Simulation summary

Q: What does DFT-PBEsol give for antiperovskite GaMn3C (at the lattice parameters of Mn3AlC)?
A: The theoretical VBM–CBM gap is 0.0 eV.

Q: What does HSE03 give for BaPbTi2O6 (space group P4/mmm) (on the lattice of SrPbTi2O6)?
A: The theoretical minimum vertical band gap is 2.454 eV.

Q: What does DFT-PBEsol give for ordered Sc0.5In0.25Al0.25N (space group P2/m)?
A: The electron effective mass m* is 0.49 m0.

Q: What does PET-OMat-S (machine-learned potential) give for ThSi (space group P63/mmc) (+3% uniaxial strain along [0001], other dimensions held)?
A: The lowest optical-branch frequency at the BZ center (negative for an imaginary mode) is 67.06 cm-1.

Q: What does rev-vdW-DF2 give for NbTiN2 (space group P4/mmm)?
A: The V/N is 10 Å3/atom.

Q: What does DFT-PBEsol give for MoZrO5 (space group I4mm) (pressure: 4 GPa) (remark: doubtful)?
A: The electron effective mass m* is 0.41 m0.

Task: estimate the PET-OMat-S (machine-learned potential) result for LaNiGa2 (space group Cmmm) (+2.4% uniaxial strain along [010]).
Answer: V/N 20 Å3/atom

Q: What does MACE-MPA-0 (machine-learned potential) give for Pd3Co11 (space group P3m1) (-1.2% equibiaxial strain in (0001))?
A: The V/N is 12 Å3/atom.

Task: estimate the r2SCAN+rVV10 result for Mg2CuZnO4 (space group P4/mmm) (on the lattice of Mg2CdZnO4).
Answer: net magnetization 0.0 μB per atom

Q: What does DFT-r2SCAN give for VCl2 (space group C2/m)?
A: The net magnetization is 0.0 μB per atom.

Task: estimate the GFN1-xTB (tight binding) result for 6H-SiC (space group P63mc) (+1% axial strain in the [11-20] direction).
Answer: electron effective mass m* 0.61 m0
Experiment gives unstrained SiC (6H, P63mc) an electron mass of 0.61 m_e.

Q: What does MS2 give for ordered Sn0.5Ge0.5Se2 (space group P-3m1) (remark: doubtful: it includes the strain energy of another functional's geometry)?
A: The heat of formation is -0.3 eV atom⁻¹.